Compound	Symmetry	System	Theory	Remark	Binding energy of interstitial Br to the vacancy (positive if they attract, without zero-point energy) [eV]	Binding energy of interstitial Br to the vacancy (positive if they attract, with zero-point energy from r2SCAN) [eV]
hexagonal TaN	P-6m2	V_N–Br complex, Br coordinated by 6 Ta and 8 N	RPBE on rescaled r2SCAN geometries	not checked against measurements; the small cell strains the interstitial, raising its energy	7.81	7.81